## Pb4TeBr6 (space group Imm2, #44)
r2SCAN+rVV10 results
density: 7.07 g/cm³
energy above competing phases: 28 meV/atom
cohesive energy: 3.09 eV/atom